formula	space group	case	theory	remark	result	measured
Zr2Ta2MoC5	Imm2	(010) surface, 9.0 Å film	HISS	doubtful: it includes the strain energy of another functional's geometry	E_surf 1.59 J/m²	-
YNiGe3	Cmmm	(100) surface, 8.1 Å thick layer	HISS	-	work function φ 4.40 eV	-
FeGe	Pm-3m	-	SCAN	doubtful	DOS within ~0.4 eV of E_F 0.349 states/eV per atom	-
HfTiMnRh	P4mm	(110) surface, 8.7 Å film	r2SCAN+rVV10	doubtful	E_surf 2.35 J/m²	-
vacancy-ordered double perovskite potassium hexachlorotitanate(IV)	-	(111) surface, 22.5 Å thick layer	HSE	-	calculated minimum direct band gap 3.581 eV	-
ThPt2	I4/mmm	(100) surface, 6.2 Å thick layer	r²SCAN	doubtful	DOS within ~0.2 eV of E_F 0.384 states/eV per atom	-
Ba2HfNbO6	Fm-3m	-	MACE-MPA-0 (machine-learned potential)	-	bulk modulus B_0 154 GPa	-
HfSeTe	P3m1	bismuth atom occupying a selenium lattice site (site 1 of 4), 1/16 substitution	rVV10	-	DOS within ~0.4 eV of E_F 0.262 states/eV per atom	-
Cs2AlH4F	P4/mmm	-	r²SCAN	-	volume 20.1 Å³/atom	-
GaAl3P2Sb2	Cm	silicon atom occupying a phosphorus lattice site (next to 2 Al and 2 Ga), 1/12 substitution	r2SCAN+SOC	-	calculated largest spacing between adjacent energy levels near the Fermi level 0.879 eV; calculated HOMO-LUMO energy gap ΔE_HL 0.000 eV	-
ordered Cu7In0.5Ga0.5	P4/mmm	-	r²SCAN	-	unit-cell edge length a 5.236 Å; unit-cell edge length c 7.158 Å	-
B2 YbIr	-	(110) surface, 13.9 Å thick layer	HSE	doubtful: it includes the strain energy of another functional's geometry	E_surf 1.22 J/m²	-
Sc5TiIn6	Immm	-	vdW-DF	-	DOS within ~0.4 eV of E_F 0.805 states/eV per atom; spin polarization around the Fermi energy 1.95 %; largest atomic spin magnetic moment 1.290 Bohr magnetons	-
Zr6MoAg	C2/m	(100) surface, 11.6 Å thick layer	GGA-PBEsol	-	work function φ 3.96 eV	-
Mg3Y3IrPt2	P31m	neutral nitrogen interstitial, 27-atom simulation cell	r²SCAN	-	DOS within ~0.4 eV of E_F 0.537 states/eV per atom	-
Zn7S4Te3	R3m	neutral Zn vacancy (site 3 of 7), 42-atom cell, from the pure elements	r²SCAN	-	defect formation energy 3.84 eV	-
SC16 gallium monoarsenide	-	-	r2SCAN0	-	calculated largest spacing between adjacent energy levels near the Fermi level 0.745 eV; calculated HOMO-LUMO energy gap ΔE_HL 0.745 eV	GaAs (F-43m): band gap = 1.43 eV (bulk)
InGaAlAs3	P3m1	neutral aluminum vacancy, 24-atom cell, μ_i = μ_i(pure element)	optPBE-vdW	doubtful	defect formation energy 3.43 eV	-
Pb3SnSe2Te2	R3m	I substituting for Te (next to 6 Pb), 1 in 8	MS2	doubtful: it includes the strain energy of another functional's geometry	substitution energy 0.25 eV	-
In2Ga2BAs5	I-4m2	(100) surface, 7.9 Å thick layer	HISS	-	E_vac − E_CBM 4.12 eV	-
Sr2MgRhO6	I4/m	(100) surface, 8.3 Å thick layer	r²SCAN	not the ground state	mean nearest-neighbor separation 2.032 Å; slab thickness d between the centres of the outermost atoms 7.548 Å; minimum nearest-neighbour distance 1.832 Å	-
PtAu3	P-6m2	(11-20) surface, 5.6 Å thick layer	r²SCAN	-	mean nearest-neighbor separation 2.676 Å; slab thickness d between the centres of the outermost atoms 4.039 Å; minimum nearest-neighbour distance 2.657 Å	-
Sn3Se3S	P2_1/m	-	rVV10	without LO-TO splitting	highest optical phonon frequency at Γ 246 cm⁻¹	-
FrNa2Cu3P2	R-3m	Rb substituting for Fr, 1 in 4	HSE	-	calculated largest spacing between adjacent energy levels near the Fermi level 1.193 eV; calculated HOMO-LUMO energy gap ΔE_HL 1.193 eV	-
La4Co2SiGe3	Cm	-	r²SCAN	-	average distance from Ge to its 2 nearest neighbors 2.528 Å; average distance from Si to its 2 nearest neighbors 2.364 Å	-
HfTa5Mn6	Cmmm	(010) surface, 19.4 Å thick layer	r²SCAN	doubtful	work function φ 4.73 eV	-
Heusler MnRu2Sn	-	(110) surface, 6.5 Å thick layer	PBEsol+DMFT	not the ground state	calculated band gap E_g 0.00 eV	-
Ti3Ir2NiInAl2	Amm2	-	GGA-PBEsol	-	volume 15.1 Å³/atom	-
WGe2	I4/mmm	Ag substituting for Ge, 1 in 18	GGA-PBEsol	-	DOS within ~0.4 eV of E_F 0.337 states/eV per atom	-
dilithium peroxide	P-6m2	neutral lithium vacancy (site 1 of 2), O-rich environment, 48 atoms per supercell	SevenNet-0 (machine-learned potential)	-	defect formation energy -0.19 eV	-
RbAgHgTe2	C2/m	(100) surface, 20.6 Å thick layer	DFT-LDA	-	E_vac − E_CBM 3.87 eV	-
La2YRhPd2Sn3	Amm2	(010) surface, 6.5 Å thick layer	HISS	-	work function φ 2.65 eV	-